Computed values

| Compound | Space group | Method | Index of refraction | Δn |
|---|---|---|---|---|
| MgHgO2 | R-3m | r2SCAN, of the electrons alone, at long wavelengths | 2.199 | 0.261 |
| La4O4Se3 | Amm2 | r2SCAN, of the electrons alone, at long wavelengths | 2.669 | 1.087 |
| AlNb3O9 | C2/c | r2SCAN, of the electrons alone, at long wavelengths | 1.869 | 0.084 |
| Ag2SiS3 | P21/c | r2SCAN, of the electrons alone, at long wavelengths | 2.410 | 0.063 |
| MgAlO(PO4) | P21/c | r2SCAN, of the electrons alone, at long wavelengths | 1.550 | 0.024 |
| CaCo2O4 | I41/a | HSE06, on the structure from r2SCAN+U, of the electrons alone, at long wavelengths | 2.359 | 0.436 |
| C4H6O3N2 | P212121 | r2SCAN, of the electrons alone, at long wavelengths | 1.591 | 0.202 |